Simulation summary

NiHfAs2 (P4/nmm), (100) surface, 9.5 Å film by DFT (LDA) → DOS near EF (about ±0.2 eV) 0.694 states/eV per atom
Hg2Cd3S3Se2 (No. 5), (100) surface plane, 14.1 Å thick by DFT-HSE06 → CBM depth below vacuum 4.81 eV
Ba6NO3F2 (No. 12), (010) surface plane, 11.7 Å thick by SevenNet-0 (machine-learned potential) → surface energy per unit area 0.21 J m-2
Pd4AgSn, (100) film, about 8 Å thick (on the ordered crystal's own axes), with Au for the outermost Pd by HSE12 → computed bandgap 0.00 eV
PdPt8, (110) film, around 12 Å thick, {100} surface in the parent cubic setting, substitutional Ni on the outermost Pt sites by DFT-r2SCAN → magnetic moment 0.57 μ_B/atom
TiTl2FCl4 (No. 123), Se at the Cl position (Se_{Cl}), 1-in-16 replacement by PET-OMat-S (machine-learned potential) → substitutional energy 1.34 eV
CoAl3 (P63/mmc), neutral Al-on-Co antisite, 32-atom cell by DFT-PBEsol → DOS near EF (about ±0.4 eV) 0.342 states/eV per atom
AgZr2Sc2 (No. 139), neutral Zr vacancy (V_{Zr}), 25 atoms/cell by DFT-HSE06 → DOS near EF (about ±0.4 eV) 0.915 states/eV per atom